First-principles data

According to r²SCAN, Al5As2P3 [R3m, #160] (+1.5% biaxial strain in the (0001) plane) has a volume of 21.9 A^3/atom. At the r²SCAN+SOC level, Sr2MgIn3 [Cm, #8] shows a near-Fermi-level density of states (DOS, window half-width ≈ 0.4 eV) of 0.388 states/eV per atom. According to r²SCAN, D019 Ti3In has a near-Fermi-level density of states (DOS, window half-width ≈ 0.2 eV) of 0.875 states/eV per atom. At the r²SCAN+D3(BJ) level, TiAuCl6 [P-1] shows a volume of 23.5 A^3/atom.